| Formula | Symmetry | System | Functional | Computed band gap [eV] |
|---|---|---|---|---|
| (110)-oriented InMgRh2 surface | No. 225 | 8.9 Å film | hybrid DFT (HSE06) | 0.0 |